Crystal  Space group  Case  Functional  Remark  Ledge formation energy per edge repeat unit [meV]  Step formation energy β per unit length [meV/Å]
Co  P63/mmc  step along [-12-10] on the (10-10) surface, unreconstructed, terrace ending in a close pair of planes, one layer high, from the vicinal (30-31) surface with terraces 11.9 Å wide, second lowest-energy edge termination in PBEsol, whose least coordinated atom is Co with 6 neighbours  GGA-PBEsol  the same calculation in r2SCAN+rVV10 missed its lab check  686  279.5
Ir  Fm-3m, No. 225  step edge parallel to [1-12] between (110) terraces, vicinal model: unreconstructed (11 9 -1), single-height steps, terrace width = 11.1 Å  r2SCAN+rVV10 on rescaled PBEsol geometries  this method missed its lab check; not converged with the slab's thickness or the k-mesh  244  51.7